Relaxed structures from a DFT study of these cases:
- tetrakis(dimethylamido)hafnium adsorbed on a full inhibitor layer of CF3C2H4SH (bound by CF3C2H4SH + OH* → C3H4SF3* + H2O; 3.3 per nm²) on amorphous HfO2 with 6.7 OH per nm²
- the reaction Hf(NMe2)4 → HfC8H24N4(H)* (in which the surface's O-H bond parts, with what it took from the surface in brackets; Hf(NMe2)4 = tetrakis(dimethylamido)hafnium) at a full inhibitor layer of CF3C2H4SH (bound by CF3C2H4SH + OH* → C3H4SF3* + H2O; 3.3 per nm²) on amorphous HfO2 with 6.7 OH per nm²
- the reaction O-H* + Hf(NMe2)4 → O-Hf(NMe2)3* + HNMe2 (Hf(NMe2)4 = tetrakis(dimethylamido)hafnium) at a full inhibitor layer of CF3C2H4SH (bound by CF3C2H4SH + OH* → C3H4SF3* + H2O; 3.3 per nm²) on amorphous HfO2 with 6.7 OH per nm²
- the reaction [C3H4F3S]* + Hf(NMe2)4 → NMe2* + [C3H4F3S]Hf(NMe2)3 (Hf(NMe2)4 = tetrakis(dimethylamido)hafnium) at a full inhibitor layer of CF3C2H4SH (bound by CF3C2H4SH + OH* → C3H4SF3* + H2O; 3.3 per nm²) on amorphous HfO2 with 6.7 OH per nm²
- tetrakis(dimethylamido)hafnium adsorbed on a full inhibitor layer of CF3C2H4SH (bound by CF3C2H4SH + OH* → C3H4SF3* + H2O; 3.3 per nm²), less one molecule per cell, on amorphous HfO2 with 6.7 OH per nm²
- the reaction O-H* + Hf(NMe2)4 → O-Hf(NMe2)3* + HNMe2 (Hf(NMe2)4 = tetrakis(dimethylamido)hafnium) at a full inhibitor layer of CF3C2H4SH (bound by CF3C2H4SH + OH* → C3H4SF3* + H2O; 3.3 per nm²), less one molecule per cell, on amorphous HfO2 with 6.7 OH per nm²
- the reaction [C3H4F3S]* + Hf(NMe2)4 → NMe2* + [C3H4F3S]Hf(NMe2)3* (Hf(NMe2)4 = tetrakis(dimethylamido)hafnium) at a full inhibitor layer of CF3C2H4SH (bound by CF3C2H4SH + OH* → C3H4SF3* + H2O; 3.3 per nm²), less one molecule per cell, on amorphous HfO2 with 6.7 OH per nm²
- the reaction Hf(NMe2)4 → HfC8H24N4(H)* (in which the surface's O-H bond parts, with what it took from the surface in brackets; Hf(NMe2)4 = tetrakis(dimethylamido)hafnium) at a full inhibitor layer of CF3C2H4SH (bound by CF3C2H4SH + OH* → C3H4SF3* + H2O; 3.3 per nm²), less one molecule per cell, on amorphous HfO2 with 6.7 OH per nm²

They can include metastable forms and reference structures, such as a clean host or a free molecule. Learned potentials proposed many of the starting structures, and made any amorphous part.

A slab (C20F12H50Hf29N4O59S4), relaxed in r2SCAN+rVV10 with the first 49 atoms held:
178
Lattice="11.0452 0 0 -0.3012 10.8186 0 0 0 32.5" pbc="T T F"
H 3.936 6.808 6
O 4.147 7.473 6.655
H 0.503 1.544 7.021
H 2.618 3.776 7.005
O 1.034 0.885 7.479
O 1.971 3.436 7.627
H 6.892 8.544 7.691
O 1.544 9.102 7.87
O 9.528 8.735 8.066
Hf 3.057 7.979 8.209
H 4.377 10.627 8.22
O 2.018 6.307 8.3
O 4.565 9.685 8.312
O 6.901 8.257 8.61
Hf -0.088 9.996 8.559
O 10.165 4.413 8.75
Hf 2.333 1.742 8.914
O 4.261 1.958 8.916
Hf 1.026 4.792 8.981
H 6.879 6.044 8.958
O 9.872 0.572 9.287
O 6.962 5.309 9.578
O 7.571 2.533 9.751
Hf 8.725 8.243 9.782
O 1.72 0.124 9.932
Hf 5.617 9.168 10.042
O 1.548 3.061 10.13
Hf 8.717 4.309 10.109
O 3.958 7.954 10.117
Hf 5.618 2.347 10.356
O 9.403 6.454 10.389
O 10.53 9.066 10.431
O 5.564 0.263 10.567
Hf 8.797 1.012 10.78
O 7.66 9.826 10.836
O 0.983 5.385 10.872
O 5.046 4.194 10.951
O 6.887 7.56 10.973
O 9.74 2.813 11.216
Hf 6.206 5.764 11.69
O 1.466 8.172 11.661
Hf 0.733 10.249 11.7
Hf -0.152 6.857 11.828
Hf 0.517 3.438 11.92
O 7.726 4.499 11.956
O 4.279 2.079 12.061
O 6.846 1.814 12.203
Hf 3.387 7.977 12.179
O 5.192 9.052 12.168
O 9.962 0.185 12.261
O 1.002 1.494 12.351
O 4.174 6.149 12.359
O 10.277 5.033 12.598
O 2.803 10.186 12.589
Hf 5.133 0.316 12.681
Hf 7.377 8.719 12.737
Hf 4.021 3.962 12.803
O 9.393 8.111 12.801
O 2.04 4.134 13.188
O 6.808 6.876 13.398
Hf 7.374 3.183 13.602
O 5.771 4.392 13.62
O 6.658 10.45 13.553
O 0.424 9.886 13.708
O 0.406 6.841 13.899
Hf 10.77 1.071 13.986
O -0.027 3.141 14.235
O 8.832 1.797 14.287
O 3.045 8.071 14.265
O 3.787 2.772 14.539
O 4.418 0.154 14.646
Hf 10.286 5.119 14.577
Hf 10.132 8.61 14.744
Hf 2.228 10.081 14.73
O 8.286 4.743 14.794
O 7.9 8.703 14.918
O 1.571 1.155 15.038
O 6.458 1.934 15.073
Hf 1.919 3.304 15.148
Hf 7.88 0.259 15.168
H 4.914 7.579 15.235
Hf 7.512 6.66 15.259
O 9.575 10.535 15.339
O 3.31 5.211 15.434
Hf 1.895 6.82 15.401
O 9.526 6.823 15.597
O 0.828 5.031 15.843
O 0.911 8.58 15.829
O 5.5 7.117 15.863
Hf 4.605 1.705 16.002
O 2.835 2.647 16.927
H 6.259 3.549 16.859
O 5.297 3.581 16.873
Hf 4.534 5.552 16.918
H 8.122 3.844 16.962
H 0.995 0.164 17.236
F 10.395 2.811 17.19
O 3.039 7.099 17.157
S 3.034 10.408 17.236
S 6.735 0.475 17.429
H 3.149 8.011 17.483
H 2.926 3.199 17.735
S 7.112 5.903 17.708
H 10.007 5.342 17.759
C 8.071 4.361 17.925
H 5.509 9.14 17.939
C 1.417 10.778 18.024
H 7.277 9.148 18.089
H 0.947 8.691 18.278
C 6.363 9.697 18.321
C 10.287 3.364 18.439
C 9.486 4.638 18.413
F 9.716 10.006 18.439
H 1.84 0.866 18.614
H 7.541 3.736 18.642
F 0.498 3.562 18.876
C 0.97 9.602 18.879
S 3.69 4.751 19.126
F 9.734 2.423 19.218
H 1.574 5.904 19.215
H 9.482 5.055 19.422
C 10.627 9.789 19.426
H 1.637 9.447 19.731
C 6.241 9.909 19.822
H 3.599 0.778 19.897
C 2.452 5.869 19.861
H 2.874 6.871 19.928
H 6.096 3.471 20.042
F 5.173 7.81 20.097
F 10.21 8.704 20.1
H 5.333 10.462 20.077
H 7.099 10.462 20.211
F 10.838 0.019 20.267
F 7.322 7.883 20.404
H 3.681 2.381 20.643
C 6.19 8.592 20.552
C 3.345 1.355 20.805
H 6.582 1.927 20.751
H 2.244 1.366 20.878
C 6.612 3.016 20.902
H 7.674 3.312 20.872
H 1.733 4.321 21.197
C 2.09 5.352 21.246
F -0.158 6.091 21.192
H 3.399 9.587 21.367
H 5.53 5.363 21.545
H 2.959 5.374 21.907
C 1.003 6.171 21.885
F 5.993 8.752 21.87
N 3.954 0.784 21.984
F 1.323 7.481 21.953
N 5.98 3.39 22.147
C 3.184 10.255 22.219
C 6.01 4.818 22.371
H 7.042 5.193 22.447
H 2.095 10.227 22.38
H 8.383 1.276 22.487
H 8.13 10.349 22.802
F 0.738 5.762 23.137
H 3.665 9.814 23.096
C 8.202 0.512 23.247
Hf 5.296 1.785 23.168
H 5.493 5.064 23.3
N 6.84 0.577 23.727
H 2.38 2.453 23.999
H 8.929 0.673 24.057
H 6.414 9.375 24.367
C 6.274 10.398 24.745
N 4.314 2.466 24.81
C 2.892 2.71 24.929
H 5.243 10.479 25.11
H 2.68 3.765 25.154
H 6.935 10.521 25.616
H 2.443 2.11 25.735
H 6.086 2.532 25.939
C 5.019 2.755 26.042
H 4.924 3.814 26.324
H 4.633 2.158 26.882

A slab (C20F12H50Hf29N4O59S4), relaxed in r2SCAN+rVV10 with the first 49 atoms held:
178
Lattice="11.0452 0 0 -0.3012 10.8186 0 0 0 32.5" pbc="T T F"
H 3.936 6.808 6
O 4.147 7.473 6.655
H 0.503 1.544 7.021
H 2.618 3.776 7.005
O 1.034 0.885 7.479
O 1.971 3.436 7.627
H 6.892 8.544 7.691
O 1.544 9.102 7.87
O 9.528 8.735 8.066
Hf 3.057 7.979 8.209
H 4.377 10.627 8.22
O 2.018 6.307 8.3
O 4.565 9.685 8.312
O 6.901 8.257 8.61
Hf -0.088 9.996 8.559
O 10.165 4.413 8.75
Hf 2.333 1.742 8.914
O 4.261 1.958 8.916
Hf 1.026 4.792 8.981
H 6.879 6.044 8.958
O 9.872 0.572 9.287
O 6.962 5.309 9.578
O 7.571 2.533 9.751
Hf 8.725 8.243 9.782
O 1.72 0.124 9.932
Hf 5.617 9.168 10.042
O 1.548 3.061 10.13
Hf 8.717 4.309 10.109
O 3.958 7.954 10.117
Hf 5.618 2.347 10.356
O 9.403 6.454 10.389
O 10.53 9.066 10.431
O 5.564 0.263 10.567
Hf 8.797 1.012 10.78
O 7.66 9.826 10.836
O 0.983 5.385 10.872
O 5.046 4.194 10.951
O 6.887 7.56 10.973
O 9.74 2.813 11.216
Hf 6.206 5.764 11.69
O 1.466 8.172 11.661
Hf 0.733 10.249 11.7
Hf -0.152 6.857 11.828
Hf 0.517 3.438 11.92
O 7.726 4.499 11.956
O 4.279 2.079 12.061
O 6.846 1.814 12.203
Hf 3.387 7.977 12.179
O 5.192 9.052 12.168
O 9.967 0.185 12.259
O 1.005 1.495 12.352
O 4.174 6.15 12.357
O 10.277 5.033 12.602
O 2.802 10.187 12.592
Hf 5.132 0.316 12.681
Hf 7.377 8.716 12.738
Hf 4.021 3.963 12.8
O 9.394 8.113 12.802
O 2.042 4.139 13.188
O 6.814 6.872 13.399
Hf 7.373 3.185 13.603
O 5.77 4.395 13.615
O 6.659 10.449 13.55
O 0.424 9.884 13.708
O 0.402 6.843 13.903
Hf 10.772 1.07 13.985
O -0.023 3.14 14.234
O 8.834 1.799 14.278
O 3.044 8.068 14.26
O 3.788 2.774 14.538
O 4.418 0.155 14.648
Hf 10.284 5.117 14.582
Hf 10.131 8.608 14.746
Hf 2.225 10.083 14.731
O 8.284 4.74 14.806
O 7.898 8.698 14.919
O 1.572 1.149 15.042
O 6.457 1.94 15.065
Hf 1.922 3.305 15.148
Hf 7.882 0.264 15.159
H 4.909 7.549 15.218
Hf 7.508 6.654 15.264
O 9.572 10.535 15.333
O 3.305 5.205 15.447
Hf 1.897 6.82 15.396
O 9.524 6.821 15.602
O 0.825 5.029 15.848
O 0.916 8.586 15.829
O 5.494 7.096 15.853
Hf 4.61 1.709 16.001
O 2.828 2.629 16.923
H 6.244 3.546 16.946
O 5.283 3.583 16.899
Hf 4.514 5.55 16.942
F 10.25 2.803 17.111
H 8.009 3.805 17.072
O 3.06 7.136 17.126
S 3.08 10.408 17.238
H 1.074 0.252 17.379
S 6.749 0.49 17.421
H 3.198 8.053 17.428
H 2.911 3.197 17.724
H 9.949 5.32 17.745
S 7.087 5.932 17.735
H 5.647 9.064 17.723
C 8.004 4.377 18.007
C 1.513 10.764 18.12
H 1.086 8.654 18.215
H 7.33 9.244 18.257
C 6.338 9.697 18.278
F 9.81 9.782 18.329
C 10.221 3.324 18.377
C 9.45 4.617 18.418
F 0.457 3.486 18.746
H 1.991 0.784 18.791
H 7.48 3.811 18.777
H 1.382 5.815 18.858
C 1.056 9.522 18.875
S 3.528 4.771 19.108
F 9.691 2.378 19.163
H 9.509 5.018 19.432
C 10.681 9.621 19.357
C 2.171 5.894 19.604
H 2.542 6.917 19.586
H 5.725 2.821 19.725
H 1.688 9.327 19.746
C 5.866 9.889 19.708
H 4.89 10.379 19.727
F 4.862 7.748 19.773
F 10.307 8.493 20.001
F 10.478 10.647 20.2
H 6.57 10.502 20.275
C 5.726 8.574 20.423
H 6.182 5.22 20.49
F 6.897 7.919 20.518
H 7.203 2.36 20.608
H 3.304 1.824 20.663
H 1.578 2.192 20.651
C 6.119 2.54 20.718
H 5.663 1.585 20.995
C 1.605 5.562 20.979
H 0.599 5.98 21.073
H 1.557 4.486 21.153
C 2.397 1.802 21.277
H 7.604 4.648 21.398
C 6.509 4.783 21.446
H 2.155 0.749 21.499
N 5.839 3.537 21.724
F 5.25 8.728 21.668
F 2.488 7.502 22.009
F 3.678 5.7 22.142
C 2.399 6.158 22.106
H 6.31 5.524 22.224
N 2.571 2.58 22.484
H 0.528 3.113 22.705
Hf 4.45 3.061 23.149
C 1.35 2.628 23.259
F 1.85 5.884 23.3
H 6.408 10.766 23.297
H 0.995 1.62 23.525
H 7.081 1.669 23.512
H 4.103 9.994 23.616
N 5.042 1.189 23.698
C 6.443 0.854 23.863
H 3.136 0.36 23.971
C 4.185 0.113 24.146
H 1.5 3.193 24.181
H 5.067 6.017 24.169
H 6.698 0.661 24.916
N 4.335 4.166 24.855
C 4.688 5.55 25.08
H 4.008 10.726 25.222
H 3.821 6.14 25.414
H 3.636 2.479 25.902
H 5.466 5.646 25.852
C 3.881 3.531 26.076
H 2.982 4.023 26.476
H 4.65 3.564 26.863

A slab (C20F12H50Hf29N4O59S4), relaxed in r2SCAN+rVV10 with the first 49 atoms held:
178
Lattice="11.0452 0 0 -0.3012 10.8186 0 0 0 32.5" pbc="T T F"
H 3.936 6.808 6
O 4.147 7.473 6.655
H 0.503 1.544 7.021
H 2.618 3.776 7.005
O 1.034 0.885 7.479
O 1.971 3.436 7.627
H 6.892 8.544 7.691
O 1.544 9.102 7.87
O 9.528 8.735 8.066
Hf 3.057 7.979 8.209
H 4.377 10.627 8.22
O 2.018 6.307 8.3
O 4.565 9.685 8.312
O 6.901 8.257 8.61
Hf -0.088 9.996 8.559
O 10.165 4.413 8.75
Hf 2.333 1.742 8.914
O 4.261 1.958 8.916
Hf 1.026 4.792 8.981
H 6.879 6.044 8.958
O 9.872 0.572 9.287
O 6.962 5.309 9.578
O 7.571 2.533 9.751
Hf 8.725 8.243 9.782
O 1.72 0.124 9.932
Hf 5.617 9.168 10.042
O 1.548 3.061 10.13
Hf 8.717 4.309 10.109
O 3.958 7.954 10.117
Hf 5.618 2.347 10.356
O 9.403 6.454 10.389
O 10.53 9.066 10.431
O 5.564 0.263 10.567
Hf 8.797 1.012 10.78
O 7.66 9.826 10.836
O 0.983 5.385 10.872
O 5.046 4.194 10.951
O 6.887 7.56 10.973
O 9.74 2.813 11.216
Hf 6.206 5.764 11.69
O 1.466 8.172 11.661
Hf 0.733 10.249 11.7
Hf -0.152 6.857 11.828
Hf 0.517 3.438 11.92
O 7.726 4.499 11.956
O 4.279 2.079 12.061
O 6.846 1.814 12.203
Hf 3.387 7.977 12.179
O 5.192 9.052 12.168
O 9.963 0.185 12.26
O 1.003 1.495 12.35
O 4.174 6.149 12.356
O 10.276 5.033 12.599
O 2.803 10.186 12.59
Hf 5.132 0.316 12.681
Hf 7.377 8.718 12.738
Hf 4.021 3.962 12.803
O 9.393 8.112 12.801
O 2.041 4.135 13.188
O 6.809 6.876 13.398
Hf 7.373 3.183 13.603
O 5.771 4.393 13.619
O 6.657 10.45 13.554
O 0.424 9.886 13.708
O 0.406 6.841 13.9
Hf 10.77 1.071 13.986
O -0.026 3.141 14.234
O 8.831 1.798 14.285
O 3.046 8.07 14.264
O 3.786 2.771 14.539
O 4.417 0.155 14.647
Hf 10.287 5.119 14.577
Hf 10.133 8.609 14.745
Hf 2.227 10.08 14.731
O 8.286 4.744 14.794
O 7.9 8.701 14.918
O 1.572 1.155 15.035
O 6.457 1.934 15.072
Hf 1.919 3.304 15.147
Hf 7.879 0.26 15.167
H 4.915 7.576 15.233
Hf 7.513 6.659 15.26
O 9.573 10.535 15.336
O 3.311 5.212 15.434
Hf 1.896 6.819 15.401
O 9.527 6.823 15.596
O 0.829 5.03 15.842
O 0.913 8.582 15.827
O 5.5 7.114 15.862
Hf 4.604 1.705 16.003
O 2.834 2.646 16.927
H 6.259 3.548 16.878
O 5.297 3.582 16.873
Hf 4.534 5.553 16.92
H 8.107 3.836 16.982
H 0.994 0.162 17.239
F 10.383 2.818 17.173
O 3.04 7.101 17.156
S 3.033 10.408 17.24
S 6.733 0.475 17.43
H 3.152 8.013 17.483
H 2.926 3.197 17.735
S 7.11 5.907 17.711
H 9.999 5.345 17.757
C 8.064 4.364 17.939
H 5.522 9.124 17.898
C 1.414 10.769 18.027
H 7.285 9.156 18.1
H 0.972 8.673 18.265
C 6.357 9.691 18.309
C 10.285 3.363 18.426
C 9.485 4.638 18.413
F 9.716 9.931 18.373
H 1.834 0.849 18.628
H 7.536 3.75 18.666
F 0.5 3.558 18.853
C 0.967 9.582 18.868
S 3.687 4.75 19.127
F 9.739 2.418 19.203
H 1.562 5.886 19.214
H 9.492 5.051 19.424
C 10.608 9.742 19.383
H 1.617 9.436 19.735
C 6.189 9.891 19.807
H 3.563 0.88 19.913
C 2.442 5.864 19.857
H 2.856 6.871 19.914
F 5.133 7.781 20.035
H 5.27 10.436 20.039
H 6.093 3.352 20.052
F 10.201 8.65 20.053
H 7.032 10.448 20.225
F 10.474 10.793 20.214
F 7.27 7.872 20.409
C 6.128 8.569 20.526
H 3.662 2.444 20.73
C 3.31 1.416 20.847
H 6.574 1.827 20.8
H 2.208 1.44 20.913
C 6.611 2.919 20.922
H 7.673 3.21 20.88
H 1.744 4.319 21.207
C 2.093 5.354 21.247
F -0.163 6.072 21.213
H 3.315 9.618 21.314
H 5.56 5.291 21.518
F 5.888 8.72 21.839
H 2.967 5.388 21.902
C 1.005 6.167 21.892
N 3.906 0.786 22.001
F 1.313 7.48 21.951
N 5.985 3.324 22.161
C 3.1 10.264 22.184
H 2.008 10.255 22.325
C 6.032 4.756 22.356
H 7.068 5.121 22.429
H 8.389 1.177 22.67
H 8.024 10.234 22.885
H 3.554 9.781 23.053
Hf 5.259 1.759 23.211
F 0.759 5.76 23.15
H 5.515 5.027 23.278
C 8.126 0.382 23.373
H 2.685 3.105 23.631
N 6.746 0.501 23.782
H 8.811 0.455 24.229
H 6.167 9.276 24.297
C 3.004 3.137 24.678
C 6.059 10.284 24.721
N 4.31 2.527 24.834
H 3.006 4.192 24.993
H 5.01 10.404 25.024
H 2.235 2.62 25.27
H 6.661 10.326 25.64
C 4.744 2.517 26.214
H 5.727 2.049 26.304
H 4.821 3.536 26.621
H 4.044 1.964 26.858

A slab (C12F12H26Hf28O59S4), relaxed in r2SCAN+rVV10 with the first 49 atoms held:
141
Lattice="11.0452 0 0 -0.3012 10.8186 0 0 0 30" pbc="T T F"
H 3.936 6.808 6
O 4.147 7.473 6.655
H 0.503 1.544 7.021
H 2.618 3.776 7.005
O 1.034 0.885 7.479
O 1.971 3.436 7.627
H 6.892 8.544 7.691
O 1.544 9.102 7.87
O 9.528 8.735 8.066
Hf 3.057 7.979 8.209
H 4.377 10.627 8.22
O 2.018 6.307 8.3
O 4.565 9.685 8.312
O 6.901 8.257 8.61
Hf -0.088 9.996 8.559
O 10.165 4.413 8.75
Hf 2.333 1.742 8.914
O 4.261 1.958 8.916
Hf 1.026 4.792 8.981
H 6.879 6.044 8.958
O 9.872 0.572 9.287
O 6.962 5.309 9.578
O 7.571 2.533 9.751
Hf 8.725 8.243 9.782
O 1.72 0.124 9.932
Hf 5.617 9.168 10.042
O 1.548 3.061 10.13
Hf 8.717 4.309 10.109
O 3.958 7.954 10.117
Hf 5.618 2.347 10.356
O 9.403 6.454 10.389
O 10.53 9.066 10.431
O 5.564 0.263 10.567
Hf 8.797 1.012 10.78
O 7.66 9.826 10.836
O 0.983 5.385 10.872
O 5.046 4.194 10.951
O 6.887 7.56 10.973
O 9.74 2.813 11.216
Hf 6.206 5.764 11.69
O 1.466 8.172 11.661
Hf 0.733 10.249 11.7
Hf -0.152 6.857 11.828
Hf 0.517 3.438 11.92
O 7.726 4.499 11.956
O 4.279 2.079 12.061
O 6.846 1.814 12.203
Hf 3.387 7.977 12.179
O 5.192 9.052 12.168
O 9.965 0.186 12.259
O 1.004 1.496 12.355
O 4.177 6.151 12.361
O 10.278 5.034 12.605
O 2.8 10.187 12.586
Hf 5.131 0.316 12.68
Hf 7.377 8.718 12.737
Hf 4.022 3.962 12.803
O 9.395 8.115 12.8
O 2.04 4.136 13.184
O 6.818 6.872 13.396
Hf 7.379 3.181 13.601
O 5.775 4.392 13.615
O 6.659 10.447 13.554
O 0.423 9.889 13.709
O 0.403 6.846 13.904
Hf 10.767 1.071 13.99
O -0.027 3.142 14.24
O 8.833 1.792 14.285
O 3.044 8.075 14.265
O 3.788 2.779 14.537
O 4.414 0.165 14.638
Hf 10.286 5.116 14.585
Hf 10.132 8.609 14.744
Hf 2.221 10.093 14.731
O 8.285 4.737 14.816
O 7.899 8.695 14.919
O 1.566 1.158 15.047
O 6.469 1.933 15.066
Hf 1.924 3.308 15.145
Hf 7.876 0.253 15.171
H 4.907 7.547 15.197
Hf 7.513 6.652 15.259
O 9.571 10.53 15.34
O 3.304 5.22 15.431
Hf 1.893 6.826 15.402
O 9.526 6.823 15.601
O 0.829 5.034 15.844
O 5.492 7.098 15.834
O 0.913 8.592 15.834
Hf 4.629 1.715 16.001
O 2.855 2.671 16.922
O 5.322 3.606 16.856
H 6.284 3.567 16.888
Hf 4.527 5.554 16.919
O 3.051 7.118 17.15
F 10.284 2.884 17.234
H 8.011 3.837 17.188
S 3.08 10.453 17.21
S 6.703 0.439 17.421
H 3.155 8.04 17.45
H 1.193 0.558 17.493
H 6.189 8.868 17.599
H 2.928 3.207 17.743
H 9.929 5.423 17.747
S 7.076 5.989 17.746
C 8.011 4.456 18.091
C 1.921 0.129 18.181
H 0.822 8.944 18.23
C 6.113 9.682 18.32
C 10.261 3.469 18.475
C 9.459 4.744 18.464
H 5.078 9.731 18.652
F 9.893 10.585 18.68
F 0.5 3.683 18.812
H 2.238 0.909 18.873
H 7.497 3.922 18.892
C 1.04 9.757 18.926
S 3.719 4.758 19.153
H 1.651 5.999 19.16
H 8.079 9.383 19.194
F 9.765 2.559 19.316
H 9.534 5.195 19.454
C 7.035 9.408 19.491
C -0.251 10.133 19.591
H 1.719 9.391 19.7
C 2.505 5.94 19.833
H 2.966 6.925 19.885
H 6.786 8.422 19.893
F 10.224 9.082 20.211
F 7.717 0.774 20.362
F 0.2 0.286 20.506
C 6.9 10.381 20.635
F -0.116 6.381 21.042
F 5.603 10.573 20.973
H 1.652 4.484 21.193
C 2.071 5.492 21.22
F 7.53 9.923 21.731
C 1.017 6.402 21.788
F 1.424 7.69 21.83
H 2.915 5.487 21.912
F 0.669 6.054 23.036

A slab (C20F12H50Hf29N4O59S4), relaxed in r2SCAN+rVV10 with the first 49 atoms held:
178
Lattice="11.0452 0 0 -0.3012 10.8186 0 0 0 32.5" pbc="T T F"
H 3.936 6.808 6
O 4.147 7.473 6.655
H 0.503 1.544 7.021
H 2.618 3.776 7.005
O 1.034 0.885 7.479
O 1.971 3.436 7.627
H 6.892 8.544 7.691
O 1.544 9.102 7.869
O 9.528 8.735 8.066
Hf 3.057 7.979 8.209
H 4.377 10.627 8.22
O 2.018 6.307 8.3
O 4.565 9.685 8.312
O 6.901 8.257 8.61
Hf -0.088 9.996 8.559
O 10.165 4.413 8.75
Hf 2.333 1.742 8.914
O 4.261 1.958 8.916
Hf 1.026 4.792 8.981
H 6.879 6.044 8.958
O 9.872 0.572 9.287
O 6.962 5.309 9.578
O 7.571 2.533 9.751
Hf 8.725 8.243 9.782
O 1.72 0.124 9.932
Hf 5.617 9.168 10.042
O 1.548 3.061 10.13
Hf 8.717 4.309 10.109
O 3.958 7.954 10.117
Hf 5.618 2.347 10.356
O 9.403 6.454 10.389
O 10.53 9.066 10.431
O 5.564 0.263 10.567
Hf 8.797 1.012 10.78
O 7.66 9.826 10.836
O 0.983 5.385 10.872
O 5.046 4.194 10.951
O 6.887 7.56 10.973
O 9.74 2.813 11.216
Hf 6.206 5.764 11.69
O 1.466 8.172 11.661
Hf 0.733 10.249 11.7
Hf -0.152 6.857 11.828
Hf 0.517 3.438 11.92
O 7.726 4.499 11.956
O 4.279 2.079 12.061
O 6.846 1.814 12.203
Hf 3.387 7.977 12.179
O 5.192 9.052 12.168
O 10.017 0.201 12.236
O 1.048 1.516 12.366
O 4.182 6.141 12.368
O 10.273 5.054 12.585
O 2.809 10.172 12.572
Hf 5.152 0.303 12.671
Hf 4.063 3.946 12.805
O 9.391 8.127 12.806
Hf 7.371 8.694 12.76
O 2.068 4.178 13.18
O 6.785 6.853 13.424
O 6.69 10.457 13.516
Hf 7.436 3.177 13.577
O 5.793 4.344 13.618
O 0.457 9.931 13.73
O 0.371 6.871 13.93
Hf 10.809 1.087 13.995
O -0.029 3.186 14.138
O 8.871 1.77 14.245
O 3.008 8.081 14.285
O 4.443 0.17 14.589
O 3.77 2.802 14.617
Hf 10.235 5.173 14.572
Hf 2.269 10.096 14.719
O 8.266 4.745 14.763
Hf 10.133 8.589 14.766
O 7.855 8.703 14.936
Hf 1.887 3.416 15.03
Hf 7.939 0.198 15.145
O 1.566 1.283 15.114
O 6.561 1.942 15.087
Hf 7.402 6.591 15.317
O 9.607 10.519 15.337
Hf 1.881 6.835 15.467
H 4.843 7.438 15.486
O 3.179 5.168 15.595
O 9.447 6.83 15.617
O 0.733 5.012 15.85
O 0.897 8.619 15.857
Hf 4.81 1.766 15.975
O 5.428 6.882 16.024
H 7.917 3.395 16.686
F 10.314 2.453 16.858
H 1.06 0.186 17.249
O 4.646 3.336 17.151
O 2.889 7.069 17.236
S 3.134 10.601 17.155
Hf 4.3 5.339 17.298
S 6.853 0.372 17.397
H 9.797 4.902 17.636
S 6.986 5.408 17.616
C 7.89 3.844 17.677
H 3 7.88 17.742
C 1.866 0.199 17.981
H 7.528 9.078 17.989
C 10.134 2.888 18.144
C 9.289 4.117 18.202
H 7.353 3.168 18.339
H 1.938 1.205 18.393
H 2.317 3.812 18.351
H 5.817 9.121 18.426
C 6.747 9.69 18.441
F 0.334 3.086 18.634
H 1.291 8.996 18.613
O 2.845 4.553 18.664
F 9.592 1.87 18.816
H 0.958 5.867 18.79
F 10.048 10.083 18.962
H 4.716 3.164 19.148
C 1.345 9.989 19.063
H 9.255 4.445 19.243
H 4.68 0.917 19.506
H 0.533 7.401 19.57
C 0.606 6.317 19.716
S 4.829 6.451 19.72
H 8.25 0.063 19.759
H 2.152 10.004 19.794
C 7.163 10.133 19.839
C 0.065 10.208 19.797
H 10.615 5.99 19.905
H 4.374 8.806 19.942
H 3.083 1.553 20.005
H 2.868 7.851 20.037
N 4.653 2.948 20.146
F 8.512 8.173 20.067
C 4.152 1.567 20.213
H 6.663 2.254 20.226
F 0.303 0.622 20.335
C 3.907 7.908 20.357
H 6.328 10.582 20.379
H 6.439 3.998 20.526
C 6.017 3.007 20.694
C 7.715 9.036 20.723
N 1.463 5.968 20.827
F -0.1 9.337 20.798
Hf 3.001 4.597 20.907
H -0.105 4.069 21.078
H 4.294 1.182 21.217
F 6.752 8.295 21.297
H 10.795 2.385 21.61
N 1.707 3.201 21.704
F 8.428 9.575 21.73
H 5.983 2.818 21.767
C 0.262 3.336 21.794
C 3.969 7.927 21.882
F 2.547 9.823 22.032
H 5.917 5.491 22.072
C 0.904 6.518 22.053
H 0.947 7.615 22.071
H 1.828 1.15 22.245
H -0.155 6.242 22.167
H 4.951 7.636 22.236
H 3.26 7.216 22.297
F 4.679 10.157 22.268
C 3.687 9.256 22.5
C 2.129 2.14 22.603
H 3.211 2.145 22.743
N 4.002 4.865 22.709
H -0.039 3.665 22.801
H 1.435 6.15 22.932
C 5.377 5.236 22.983
H 5.916 4.426 23.498
H 1.676 2.268 23.597
H 5.429 6.107 23.655
F 3.559 9.169 23.834
H 2.29 4.406 23.863
C 3.322 4.729 23.989
H 3.317 5.686 24.535
H 3.829 3.999 24.637
